Relaxed structures from a DFT study of a Si vacancy near the interface of SiO2 on relaxed Si0.75Ge0.25(001)

They can include metastable forms and reference structures, such as a clean host or a free molecule. Learned potentials proposed many of the starting structures, and made any amorphous part.

A periodic cell (Ge24H4O72Si111, charge +2), relaxed in r2SCAN:
211
Lattice="10.9898 0 0 0 10.9898 0 0.0872 0.6446 30.3031" pbc="T T T"
H 2.7 8.31 0.041
O 10.516 5.32 0.132
O 10.91 0.385 0.304
O 5.269 9.081 0.44
O 3.474 10.894 0.426
Ge 6.559 1.17 0.547
Ge 1.68 7.284 0.519
Si 4.658 4.673 0.698
Si 6.559 6.217 0.724
Si 9.854 10.19 0.733
Si 0.947 1.548 0.843
Si 9.472 4.348 0.899
Si 5.75 8.19 1.732
Si 2.703 0.366 1.829
Si 5.551 2.871 1.949
Si 2.836 5.671 1.884
Si 0.072 8.473 1.91
Si 8.18 0.174 2.034
Si 10.798 2.958 2.217
Si 8.167 5.615 2.301
Si 4.172 7.066 3.239
Si 4.115 1.577 3.292
Si 1.423 4.312 3.287
Si 9.656 7.12 3.328
Si 6.925 9.634 3.277
Si 1.485 9.79 3.252
Si 9.487 1.522 3.483
Si 6.876 4.115 3.493
Ge 5.477 11.06 4.626
Ge 0.018 0.104 4.697
Si 2.766 2.93 4.692
Ge 5.45 5.613 4.711
Ge 0.023 5.664 4.695
Si 2.822 8.416 4.66
Si 8.302 8.412 4.748
Si 8.232 2.862 4.912
Ge 1.4 1.539 6.099
Si 4.089 4.254 6.138
Si 9.647 4.274 6.145
Ge 1.434 7.05 6.096
Ge 6.906 7.004 6.103
Si 4.126 9.742 6.1
Ge 6.832 1.442 6.168
Si 9.631 9.748 6.153
Si 5.456 2.875 7.508
Si 11.002 2.893 7.509
Si 2.754 5.623 7.521
Si 8.271 5.618 7.511
Si 5.5 8.387 7.481
Si 11.007 8.38 7.505
Si 2.775 11.112 7.484
Si 8.257 11.089 7.544
Si 6.892 4.221 8.838
Si 4.128 7.022 8.848
Si 1.404 9.734 8.85
Si 4.099 1.514 8.869
Si 9.622 1.519 8.863
Si 1.391 4.229 8.876
Si 9.618 7.012 8.857
Si 6.864 9.726 8.877
Si 8.263 2.881 10.23
Ge 5.495 5.6 10.218
Ge 10.958 5.581 10.247
Si 2.768 8.374 10.233
Si 8.262 8.387 10.217
Ge 10.997 11.091 10.246
Si 2.759 2.868 10.255
Ge 5.462 11.111 10.271
Si 4.119 4.228 11.62
Ge 1.392 6.977 11.633
Ge 6.909 7.017 11.625
Si 9.595 9.716 11.631
Ge 1.408 1.484 11.692
Ge 6.916 1.52 11.664
Si 9.593 4.205 11.664
Si 4.056 9.742 11.669
Si 10.966 2.841 13.037
Si 5.506 2.922 13.003
Si 2.747 5.545 13.012
Si 8.255 5.619 13.028
Si 10.943 8.329 12.981
Si 5.471 8.383 12.957
Si 8.292 11.087 13.044
Si 2.716 11.055 13.152
Si 4.081 7.027 14.271
Si 6.898 9.69 14.344
Si 4.221 1.503 14.357
Si 9.61 1.498 14.444
Si 1.387 4.146 14.389
Si 6.844 4.329 14.383
Si 9.682 6.937 14.419
Si 1.2 9.616 14.467
Si 8.171 8.228 15.62
Si 2.754 2.741 15.733
Si 8.263 2.983 15.671
Ge 5.441 5.784 15.734
Si 2.742 8.306 15.701
Ge 0.075 5.539 15.85
Ge 5.634 11.12 15.775
Ge 10.939 11.128 15.992
Si 4.014 4.31 16.941
Ge 3.73 10.098 16.885
Si 2.002 0.807 17.01
Si 6.984 1.669 17.049
Si 1.688 6.763 17.14
Si 6.843 7.125 17.202
Ge 9.755 4.015 17.254
O 9.93 10.481 17.398
H 10.737 2.921 17.696
O 2.774 5.418 17.823
O 7.536 5.923 18.034
O 8.054 1.204 18.213
Si 5.33 2.805 18.239
O 6.224 8.129 18.323
H 3.941 9.71 18.339
O 1.144 7.406 18.558
O 1.856 0.814 18.676
Si 9.052 10.994 18.669
O 4.373 1.573 18.761
Si 8.75 5.366 18.947
O 2.438 3.198 19.125
O 8.045 9.812 19.135
Si 2.263 4.737 19.32
O 9.689 6.642 19.382
Si 2.934 1.71 19.486
O 6.015 3.438 19.538
O 0.71 5.064 19.481
Si 6.764 8.981 19.613
Si 0.272 6.625 19.713
O 9.939 0.513 19.946
O 5.463 9.81 20.164
O 8.123 4.747 20.307
O 3.108 5.279 20.529
Si 6.595 4.364 20.708
O 5.653 5.67 20.782
O 3.993 7.686 20.792
O 7.238 8.075 20.876
O 3.058 1.532 21.067
O 0.717 7.012 21.199
Si 4.215 6.17 21.291
Si 4.486 9.143 21.303
Si 10.324 11.227 21.505
O 3.167 9.996 21.599
O 9.988 9.672 21.78
O 0.903 11.416 21.861
O 6.543 3.523 22.055
Si 2.496 11.386 22.09
O 9.451 1.138 22.533
Si 6.879 8.158 22.466
O 5.427 8.887 22.611
Si 0.456 6.686 22.78
O 4.009 5.96 22.869
O 6.884 6.653 23.025
O 11.009 5.172 23.128
O 10.112 7.483 23.161
Si 9.566 8.98 23.174
O 7.958 9.024 23.294
O 2.957 0.645 23.607
Si 6.3 3.141 23.601
O 1.782 7.064 23.631
O 4.965 2.275 23.79
Si 9.064 1.82 23.96
O 7.513 2.196 24.028
O 9.956 3.132 24.155
Si 3.146 6.364 24.189
O 6.219 4.524 24.445
Si 10.079 4.707 24.386
Si 7.097 5.888 24.438
O 10.258 9.63 24.447
O 8.642 5.442 24.51
Si 3.914 1.422 24.666
O 2.826 5.045 25.055
O 4.001 7.383 25.102
O 9.292 0.878 25.243
O 2.982 2.465 25.463
O 6.577 6.913 25.591
Si 10.15 10.602 25.708
O 4.647 11.445 25.748
O 10.835 5.019 25.775
O 0.682 11 26.053
Si 3.149 3.907 26.153
Si 5.183 7.51 26.216
O 5.259 9.06 26.679
O 4.608 4.086 26.822
O 9.466 9.887 26.998
Si 4.488 10.447 27.031
O 2.902 10.192 27.234
O 2.174 3.962 27.423
Si 10.57 5.019 27.362
Si 1.494 10.934 27.444
O 4.865 6.607 27.524
O 9.071 5.536 27.709
O 1.635 1.45 27.966
O 10.762 3.513 27.982
Si 5.124 5.071 27.991
O 0.627 6.075 28.031
O 6.68 4.672 28.146
Si 1.276 2.973 28.314
Si 10.072 9.565 28.464
O 0.634 10.053 28.493
O 5.015 11.06 28.459
Si 7.943 5.368 28.849
O 10.09 8.005 28.84
Si 0.254 6.965 29.333
O 4.402 4.894 29.436
O 7.402 6.761 29.535
H 7.351 2.362 29.622
O 9.253 10.337 29.629
O 1.571 3.109 29.898
O 8.544 4.418 30.041
Si 5.027 11.179 30.093

A periodic cell (Ge24H4O72Si111, charge +2), relaxed in r2SCAN:
211
Lattice="10.9898 0 0 0 10.9898 0 0.0872 0.6446 30.3031" pbc="T T T"
O 10.627 5.286 0.148
H 2.77 8.332 0.059
O 10.964 0.375 0.331
O 5.316 9.107 0.428
O 3.526 10.926 0.41
Ge 6.623 1.181 0.526
Ge 1.756 7.305 0.546
Si 4.716 4.703 0.705
Si 6.607 6.254 0.748
Si 9.904 10.192 0.772
Si 0.992 1.546 0.857
Si 9.529 4.362 0.899
Si 5.796 8.225 1.731
Si 2.767 0.378 1.824
Si 5.615 2.883 1.928
Si 2.897 5.68 1.896
Si 0.136 8.479 1.925
Si 8.226 0.192 2.041
Si 10.841 2.964 2.221
Si 8.231 5.64 2.3
Si 4.239 7.076 3.241
Si 1.56 9.796 3.247
Si 4.186 1.585 3.277
Si 1.482 4.311 3.282
Si 9.729 7.126 3.334
Si 6.98 9.648 3.276
Si 9.544 1.525 3.486
Si 6.948 4.117 3.473
Ge 5.538 11.072 4.62
Ge 0.087 0.103 4.679
Si 2.832 2.93 4.676
Ge 5.521 5.61 4.695
Ge 0.088 5.665 4.692
Si 2.889 8.417 4.655
Si 8.368 8.425 4.738
Si 8.291 2.869 4.906
Ge 1.469 1.531 6.077
Si 4.163 4.245 6.119
Si 9.716 4.271 6.13
Ge 1.511 7.042 6.085
Ge 6.986 6.998 6.077
Si 4.2 9.738 6.086
Si 9.714 9.75 6.141
Ge 6.902 1.439 6.158
Si 5.576 8.372 7.448
Si 0.081 2.881 7.478
Si 5.527 2.87 7.494
Si 2.832 5.612 7.503
Si 8.347 5.619 7.494
Si 0.1 8.374 7.493
Si 2.841 11.099 7.459
Si 8.342 11.094 7.525
Si 4.165 1.494 8.836
Si 1.464 4.205 8.836
Si 6.959 4.23 8.811
Si 4.215 7.008 8.819
Si 9.704 7.006 8.838
Si 1.489 9.723 8.84
Si 6.96 9.698 8.827
Si 9.691 1.533 8.851
Si 2.823 2.842 10.217
Si 8.334 2.917 10.207
Ge 0.054 5.544 10.212
Ge 5.573 5.599 10.209
Si 2.877 8.356 10.215
Si 8.34 8.368 10.195
Ge 0.074 11.084 10.211
Ge 5.545 11.066 10.189
Ge 6.956 1.515 11.559
Si 4.179 4.207 11.578
Ge 1.496 6.934 11.573
Ge 7.006 6.989 11.619
Si 4.219 9.692 11.637
Si 9.669 9.71 11.591
Ge 1.483 1.459 11.656
Si 9.66 4.233 11.668
Si 5.53 2.851 12.924
Si 0.051 8.278 12.879
Si 8.336 11.136 12.937
Si 0.038 2.827 12.989
Si 2.836 5.493 13.01
Si 5.643 8.368 13.004
Si 2.851 11.006 13.038
Si 8.355 5.652 13.077
Si 4.227 1.475 14.32
Si 6.917 4.218 14.293
Si 4.203 6.985 14.268
Si 1.383 9.556 14.264
Si 7.047 9.767 14.338
Si 9.683 1.468 14.365
Si 1.418 4.122 14.371
Si 9.761 7.057 14.445
Si 8.288 2.907 15.649
Ge 5.38 5.451 15.604
Si 2.618 2.547 15.696
Si 2.785 8.192 15.651
Si 8.856 8.924 15.65
Ge 10.769 10.706 15.662
Ge 5.637 11.106 15.734
Ge 0.101 5.544 15.807
Ge 3.725 10.006 16.794
Si 1.789 0.512 16.928
Si 3.974 4.074 16.894
Si 7.055 1.559 17.066
Si 1.75 6.636 17.149
Ge 9.587 4.214 17.193
O 2.797 5.224 17.814
Si 8.058 8.561 17.834
H 10.454 3.162 17.894
O 8.271 0.888 17.975
O 7.909 6.945 18.055
H 3.917 9.62 18.249
Si 5.33 2.639 18.283
O 6.578 9.113 18.333
O 1.783 0.603 18.596
O 1.239 7.267 18.587
O 4.343 1.384 18.687
Si 8.677 5.74 18.834
O 9.081 9.476 18.769
O 2.392 2.98 19.119
Si 2.264 4.529 19.306
Si 8.682 10.994 19.274
Si 2.891 1.47 19.405
O 0.733 4.937 19.484
O 9.806 6.605 19.635
O 5.765 3.356 19.659
Si 0.396 6.506 19.785
O 7.83 4.935 19.948
Si 6.402 9.541 19.902
O 9.851 0.713 20.144
O 7.319 10.856 20.163
O 4.871 9.844 20.316
O 3.093 5.048 20.541
Si 6.482 4.397 20.658
O 5.526 5.671 20.868
O 3.721 7.565 20.898
O 6.947 8.331 20.853
O 3.042 1.206 20.97
O 0.878 6.899 21.26
Si 4.049 6.057 21.353
Si 4.112 9.012 21.497
Si 10.252 11.383 21.697
O 2.768 9.774 21.927
O 9.933 9.814 21.874
O 6.731 3.608 22.036
O 0.812 0.627 22.062
Si 2.389 11.333 22.183
Si 6.712 8.223 22.463
O 9.351 1.254 22.712
O 5.202 8.81 22.705
Si 0.412 6.698 22.809
O 3.832 5.876 22.93
O 6.872 6.702 22.949
O 10.044 7.526 23.021
O 10.93 5.191 23.16
Si 9.447 9 23.174
O 7.832 9.072 23.253
O 2.996 0.713 23.617
Si 6.313 3.238 23.564
O 4.976 2.352 23.685
O 1.669 7.097 23.755
Si 9.005 1.897 24.156
O 7.474 2.342 24.195
Si 3.042 6.381 24.263
O 9.945 3.171 24.392
O 6.133 4.63 24.375
Si 7.054 5.963 24.382
Si 10.036 4.766 24.453
O 8.586 5.486 24.516
O 10.063 9.554 24.528
Si 3.977 1.501 24.634
O 3.948 7.407 25.117
O 2.739 5.092 25.166
O 9.203 0.868 25.373
O 3.053 2.522 25.466
O 6.545 7.007 25.519
O 4.731 11.533 25.715
O 10.824 5.183 25.792
Si 10.055 10.558 25.765
O 0.615 10.928 26.017
Si 3.172 3.943 26.2
Si 5.161 7.572 26.19
O 5.239 9.125 26.63
O 4.643 4.162 26.825
Si 4.507 10.528 26.988
O 9.428 9.846 27.08
O 2.912 10.312 27.158
Si 10.602 5.124 27.38
Si 1.459 10.946 27.392
O 2.224 3.952 27.484
O 4.909 6.68 27.52
O 9.112 5.649 27.74
O 1.499 1.471 27.9
O 10.77 3.609 27.978
Si 5.169 5.146 27.989
O 0.696 6.145 28.042
O 6.727 4.744 28.135
Si 1.251 2.994 28.315
O 5.035 11.094 28.436
Si 10.098 9.553 28.519
O 0.665 10.033 28.472
Si 7.979 5.438 28.86
O 10.129 8.01 28.953
O 4.456 4.961 29.437
Si 0.329 6.984 29.379
H 7.433 2.374 29.611
O 7.43 6.82 29.552
O 9.293 10.35 29.674
O 1.583 3.088 29.892
O 8.581 4.471 30.039
Si 5.074 11.202 30.071

A periodic cell (Ge24H4O72Si111, charge +2), relaxed in r2SCAN:
211
Lattice="10.9898 0 0 0 10.9898 0 0.0872 0.6446 30.3031" pbc="T T T"
H 2.717 8.325 0.056
O 10.557 5.303 0.152
O 10.927 0.385 0.302
O 5.288 9.105 0.442
O 3.499 10.921 0.413
Ge 1.702 7.301 0.549
Ge 6.584 1.191 0.555
Si 4.676 4.693 0.709
Si 6.568 6.241 0.736
Si 0.965 1.548 0.843
Si 9.87 10.198 0.752
Si 9.484 4.359 0.919
Si 5.768 8.212 1.735
Si 2.727 0.384 1.823
Si 2.86 5.686 1.901
Si 0.093 8.492 1.93
Si 8.2 0.189 2.043
Si 5.573 2.891 1.955
Si 10.818 2.961 2.213
Si 8.181 5.64 2.304
Si 4.137 1.59 3.297
Si 1.441 4.32 3.294
Si 4.2 7.081 3.256
Si 9.677 7.136 3.345
Si 6.943 9.652 3.287
Si 1.519 9.809 3.268
Si 9.511 1.531 3.498
Si 6.901 4.133 3.506
Ge 5.5 11.081 4.63
Ge 0.043 0.121 4.707
Si 2.788 2.947 4.694
Ge 5.479 5.626 4.724
Ge 0.045 5.678 4.699
Si 2.85 8.431 4.672
Si 8.326 8.436 4.755
Si 8.26 2.881 4.917
Ge 1.42 1.567 6.112
Ge 6.935 7.025 6.114
Ge 1.459 7.06 6.109
Si 4.158 9.759 6.112
Ge 6.859 1.459 6.177
Si 4.112 4.269 6.15
Si 9.674 4.293 6.158
Si 9.664 9.759 6.17
Si 0.042 2.933 7.529
Si 5.48 2.89 7.515
Si 2.781 5.64 7.534
Si 8.301 5.643 7.517
Si 0.045 8.385 7.523
Si 5.536 8.413 7.494
Si 2.792 11.129 7.478
Si 8.297 11.118 7.548
Si 6.922 4.244 8.837
Si 4.107 1.526 8.867
Si 9.662 1.544 8.876
Si 1.418 4.267 8.919
Si 4.162 7.039 8.855
Si 9.65 7.014 8.891
Si 1.438 9.747 8.857
Si 6.92 9.746 8.887
Si 8.305 2.921 10.228
Ge 5.533 5.623 10.219
Si 2.807 8.4 10.241
Si 8.315 8.41 10.243
Ge 5.489 11.13 10.245
Si 2.777 2.878 10.27
Ge 10.99 5.612 10.328
Ge 0.048 11.109 10.251
Ge 6.913 1.573 11.614
Si 4.139 4.251 11.605
Ge 6.954 7.028 11.628
Ge 1.435 1.483 11.729
Si 9.614 4.191 11.732
Ge 1.428 7.063 11.7
Si 4.132 9.74 11.66
Si 9.647 9.76 11.657
Si 5.55 2.982 12.99
Si 2.759 5.542 13.005
Si 5.519 8.38 12.979
Si 8.242 11.114 12.971
Si 10.953 2.76 13.128
Si 8.32 5.672 13.059
Si 11.007 8.463 13.11
Si 2.837 11.082 13.139
Si 4.141 6.968 14.249
Si 4.307 1.54 14.345
Si 6.954 9.694 14.316
Si 1.395 4.132 14.378
Si 6.874 4.384 14.378
Si 9.719 7.013 14.446
Si 9.457 1.423 14.507
Si 1.473 9.671 14.565
Si 2.747 2.688 15.689
Si 8.232 3.027 15.69
Si 8.46 8.54 15.726
Ge 0.101 5.557 15.827
Ge 5.509 5.818 15.773
Si 2.884 8.211 15.752
Ge 5.742 11.156 15.751
O 0.84 10.635 15.986
Ge 9.772 10.69 16.378
Si 2.1 0.547 16.795
Si 3.997 4.313 16.938
Ge 3.938 10.005 16.867
Si 6.929 1.776 17.103
Ge 9.779 4.039 17.225
Si 1.698 6.726 17.162
Si 6.966 7.262 17.151
H 10.739 2.923 17.663
O 2.738 5.355 17.839
O 7.623 6.029 17.972
Si 5.209 2.795 18.281
O 6.288 8.205 18.298
O 1.733 0.659 18.413
O 7.956 1.376 18.356
H 4.055 9.736 18.354
O 4.21 1.526 18.605
O 1.127 7.379 18.567
Si 8.964 11.167 18.776
Si 8.755 5.369 18.912
O 2.212 3.069 19.055
O 7.992 9.945 19.209
Si 2.753 1.574 19.312
Si 2.216 4.619 19.312
O 0.696 5.04 19.521
O 9.687 6.608 19.464
Si 6.742 9.013 19.636
O 5.817 3.295 19.679
Si 0.28 6.601 19.748
O 9.932 0.608 20.01
O 8.043 4.646 20.169
O 5.394 9.76 20.19
O 3.148 5.087 20.492
Si 6.557 4.285 20.711
O 3.937 7.582 20.728
O 5.647 5.616 20.794
O 2.918 1.331 20.876
O 7.234 8.075 20.863
O 0.76 7.006 21.218
Si 4.179 6.074 21.261
Si 4.416 9.031 21.294
O 3.092 9.865 21.629
Si 10.278 11.24 21.58
O 9.865 9.695 21.772
O 0.855 11.337 21.948
O 6.656 3.513 22.097
Si 2.46 11.296 22.056
Si 6.844 8.094 22.452
O 9.428 1.16 22.606
O 5.361 8.755 22.59
O 3.944 5.917 22.837
Si 0.456 6.7 22.798
O 6.899 6.588 22.994
O 11.006 5.187 23.142
O 10.098 7.497 23.127
Si 9.494 8.971 23.171
O 7.888 8.978 23.302
O 3.003 0.664 23.521
Si 6.335 3.138 23.634
O 1.77 7.08 23.663
O 5.005 2.255 23.759
Si 9.087 1.839 24.051
O 7.539 2.221 24.141
O 9.999 3.141 24.207
Si 3.139 6.358 24.188
Si 10.095 4.722 24.416
Si 7.101 5.876 24.439
O 10.173 9.636 24.438
O 6.202 4.524 24.464
O 8.643 5.426 24.521
Si 3.934 1.416 24.628
O 2.833 5.048 25.066
O 4.025 7.38 25.064
O 9.341 0.895 25.322
O 3.007 2.469 25.415
O 6.591 6.932 25.563
Si 10.152 10.568 25.734
O 4.637 11.429 25.72
O 10.849 5.072 25.791
O 0.711 10.888 26.031
Si 3.161 3.894 26.149
Si 5.192 7.513 26.197
O 5.265 9.062 26.663
O 4.612 4.07 26.836
O 9.473 9.855 27.023
Si 4.503 10.451 27.03
O 2.924 10.192 27.26
O 2.168 3.937 27.401
Si 10.583 5.051 27.383
Si 1.498 10.903 27.442
O 4.869 6.599 27.492
O 9.084 5.57 27.721
O 1.58 1.441 27.906
O 10.756 3.535 27.979
Si 5.136 5.074 27.992
O 6.698 4.693 28.137
O 0.654 6.088 28.053
Si 1.26 2.962 28.299
O 5.047 11.073 28.446
Si 10.081 9.55 28.496
O 0.645 10.037 28.505
Si 7.952 5.393 28.86
O 10.103 7.995 28.884
O 4.422 4.917 29.441
Si 0.283 6.966 29.369
O 7.4 6.783 29.538
H 7.384 2.381 29.633
O 9.265 10.337 29.649
O 1.585 3.083 29.874
O 8.554 4.444 30.05
Si 5.054 11.201 30.089

A periodic cell (Ge24H4O72Si111, charge +1, net moment 1 μB), relaxed in r2SCAN:
211
Lattice="10.9898 0 0 0 10.9898 0 0.0872 0.6446 30.3031" pbc="T T T"
O 10.617 5.28 0.14
H 2.753 8.336 0.058
O 10.959 0.373 0.315
O 5.304 9.117 0.429
O 3.515 10.937 0.402
Ge 6.614 1.192 0.535
Ge 1.745 7.31 0.559
Si 4.709 4.71 0.713
Si 6.592 6.265 0.752
Si 9.898 10.197 0.776
Si 0.982 1.545 0.86
Si 9.516 4.368 0.91
Si 5.784 8.23 1.731
Si 2.754 0.387 1.822
Si 5.605 2.891 1.933
Si 2.89 5.685 1.902
Si 0.125 8.487 1.93
Si 8.221 0.195 2.04
Si 10.832 2.963 2.212
Si 8.219 5.648 2.295
Si 4.23 7.083 3.247
Si 4.174 1.589 3.28
Si 1.468 4.314 3.283
Si 9.715 7.133 3.339
Si 6.968 9.654 3.279
Si 1.554 9.801 3.253
Si 9.537 1.528 3.49
Si 6.939 4.126 3.481
Ge 5.527 11.078 4.617
Ge 0.074 0.109 4.676
Si 2.818 2.936 4.673
Ge 5.514 5.614 4.694
Ge 0.077 5.67 4.687
Si 2.877 8.424 4.656
Si 8.358 8.433 4.737
Si 8.285 2.873 4.9
Ge 1.456 1.537 6.075
Si 4.149 4.254 6.119
Si 9.705 4.278 6.132
Ge 1.496 7.048 6.088
Ge 6.972 7.006 6.078
Si 4.188 9.744 6.088
Si 9.704 9.756 6.144
Ge 6.892 1.447 6.158
Si 5.565 8.383 7.447
Si 0.069 2.89 7.474
Si 5.516 2.876 7.488
Si 2.819 5.619 7.498
Si 8.332 5.629 7.484
Si 0.086 8.381 7.491
Si 2.827 11.109 7.454
Si 8.329 11.102 7.52
Si 4.158 1.496 8.833
Si 9.684 1.535 8.848
Si 1.455 4.208 8.835
Si 6.951 4.235 8.807
Si 4.206 7.011 8.819
Si 9.69 7.006 8.835
Si 1.483 9.726 8.839
Si 6.953 9.705 8.828
Si 2.818 2.85 10.211
Si 8.325 2.922 10.2
Ge 0.037 5.552 10.197
Ge 5.565 5.601 10.204
Si 2.868 8.361 10.21
Si 8.331 8.374 10.191
Ge 0.067 11.089 10.205
Ge 5.539 11.076 10.192
Ge 6.949 1.525 11.56
Si 4.173 4.208 11.575
Ge 1.484 6.928 11.563
Ge 6.998 6.995 11.618
Si 4.215 9.692 11.638
Si 9.66 9.717 11.588
Ge 1.478 1.463 11.65
Si 9.652 4.236 11.66
Si 5.534 2.877 12.936
Si 0.046 8.285 12.867
Si 8.325 11.142 12.933
Si 11.02 2.832 12.979
Si 2.822 5.509 12.988
Si 5.629 8.363 13.008
Si 2.851 11.015 13.034
Si 8.35 5.654 13.073
Si 4.232 1.482 14.317
Si 6.917 4.229 14.305
Si 4.209 6.945 14.266
Si 1.388 9.552 14.256
Si 7.044 9.763 14.334
Si 9.684 1.467 14.357
Si 1.418 4.12 14.355
Si 9.764 7.059 14.434
Si 8.292 2.906 15.64
Si 2.797 8.184 15.636
Si 8.862 8.927 15.641
Si 2.623 2.558 15.69
Ge 5.445 5.508 15.674
Ge 10.775 10.705 15.651
Ge 5.642 11.11 15.73
Ge 0.108 5.547 15.796
Ge 3.726 10.005 16.78
Si 1.793 0.519 16.913
Si 3.991 4.076 16.873
Si 7.058 1.565 17.062
Si 1.756 6.638 17.141
Ge 9.591 4.217 17.18
O 2.801 5.227 17.813
Si 8.067 8.567 17.824
H 10.458 3.172 17.896
O 8.273 0.895 17.98
O 7.92 6.954 18.061
H 3.911 9.624 18.239
Si 5.329 2.643 18.27
O 6.587 9.119 18.331
O 1.788 0.604 18.588
O 1.24 7.264 18.585
O 4.351 1.383 18.687
Si 8.682 5.738 18.825
O 9.088 9.48 18.768
O 2.394 2.979 19.123
Si 2.271 4.53 19.295
Si 8.688 10.997 19.271
Si 2.896 1.468 19.394
O 0.74 4.932 19.488
O 9.809 6.595 19.642
O 5.759 3.36 19.655
Si 0.4 6.5 19.78
O 7.83 4.936 19.942
Si 6.41 9.543 19.899
O 9.856 0.714 20.145
O 7.33 10.854 20.17
O 4.879 9.847 20.318
O 3.098 5.048 20.536
Si 6.483 4.397 20.648
O 5.53 5.672 20.874
O 3.725 7.567 20.893
O 6.95 8.33 20.851
O 3.045 1.201 20.963
Si 4.05 6.058 21.348
O 0.879 6.895 21.258
Si 4.118 9.013 21.492
Si 10.258 11.386 21.695
O 2.774 9.773 21.926
O 9.937 9.818 21.878
O 6.734 3.608 22.029
O 0.817 0.626 22.064
Si 2.396 11.333 22.177
Si 6.713 8.223 22.459
O 9.361 1.262 22.71
O 5.204 8.807 22.704
Si 0.41 6.696 22.804
O 3.828 5.882 22.926
O 6.877 6.703 22.949
O 10.041 7.525 23.015
O 10.926 5.191 23.164
Si 9.446 8.999 23.174
O 7.831 9.075 23.25
O 3.002 0.715 23.613
Si 6.316 3.239 23.556
O 4.984 2.348 23.68
O 1.663 7.098 23.754
Si 9.01 1.9 24.156
O 7.48 2.348 24.19
Si 3.039 6.385 24.261
O 9.949 3.173 24.401
O 6.13 4.63 24.367
Si 7.051 5.964 24.382
Si 10.035 4.77 24.46
O 8.582 5.484 24.519
O 10.058 9.546 24.532
Si 3.981 1.503 24.632
O 3.943 7.413 25.113
O 2.738 5.096 25.163
O 9.202 0.864 25.368
O 3.058 2.529 25.456
O 6.537 7.009 25.515
O 4.731 0.547 25.716
O 10.819 5.193 25.797
Si 10.053 10.555 25.766
O 0.614 10.923 26.01
Si 3.17 3.947 26.201
Si 5.155 7.575 26.19
O 5.236 9.129 26.626
O 4.64 4.168 26.826
Si 4.505 10.533 26.992
O 9.425 9.849 27.081
O 2.909 10.316 27.15
Si 10.597 5.132 27.388
Si 1.455 10.948 27.389
O 2.217 3.952 27.478
O 4.9 6.683 27.517
O 9.105 5.654 27.742
O 1.492 1.476 27.881
O 10.764 3.612 27.973
Si 5.166 5.15 27.995
O 0.694 6.15 28.044
O 6.724 4.753 28.128
Si 1.244 2.995 28.315
O 5.031 11.099 28.436
Si 10.095 9.555 28.524
O 0.662 10.036 28.465
Si 7.973 5.445 28.868
O 10.128 8.011 28.946
O 4.451 4.966 29.438
Si 0.327 6.986 29.388
H 7.418 2.378 29.613
O 7.417 6.827 29.551
O 9.288 10.352 29.673
O 1.579 3.083 29.887
O 8.572 4.475 30.04
Si 5.067 11.214 30.078
